DFT results

r2SCAN+U predicts that VGaIn2O6 (No. 146) has a square root of the c-axis mean-square displacement (MSD) of In at 298 K of 0.070 Å, a root mean square atomic displacement (In, ⊥ c, 298 K) of 0.062 Å, a square root of the c-axis mean-square displacement (MSD) of Ga at 298 K of 0.067 Å, a root mean square atomic displacement (Ga, ⊥ c, 298 K) of 0.062 Å, a square root of the c-axis mean-square displacement (MSD) of V at 298 K of 0.063 Å and a root mean square atomic displacement (V, ⊥ c, 298 K) of 0.059 Å.